We ran HSE06-D3//r²SCAN+rVV10 on Cl2 adsorbed on Si(100)-(2×1), with one NH2 and one H on each dimer, and every NH2 on the same side of the row (coverage 0.85 per nm², reacted: split into Cl (on Si) and Cl (unbound), 1 Cl-Cl bond opened) (remark: not checked against measurements; other products may be lower) and found that its reactive adsorption energy from the gas (negative if exothermic) is -3.85 eV.

We ran RPBE//rev-vdW-DF2 on the reaction AlH(CH3)* → AlH* + CH3* on Al-terminated θ-CuAl2(001) (remark: this method puts whole depositions too far uphill) and found that its reaction energy (each species adsorbed separately) is 0.24 eV.